SrPt2Bi2 (P4/nmm): calculated and measured properties

### Band gap
| source | value | notes |
|---|---|---|
| hybrid DFT (HSE06) | 0.00 eV | calculated |
| r2SCAN+rVV10 | 0.00 eV | calculated |
| lab | 0 eV | CaBe2Ge2 type, a metal, no gap |